LAK on r2SCAN geometries gives an O atom (bonded to 3 In and 1 Zn; 3.33 Å from the defect) at interstitial H (charge -1; as a hydroxyl; nearest metals Zn at 2.5 Å, Ga at 2.7 Å, Zn at 2.7 Å, In at 2.8 Å and Zn at 2.8 Å) in amorphous InGaZnO4 (remark: such values missed their lab check; a learned potential made the glass; metals trap two of the electrons, and in HSE06 such forms are almost never as stable as charge +1; includes a lasting rearrangement of the glass) a ¹⁷O quadrupolar coupling constant C_Q of 2.45 MHz.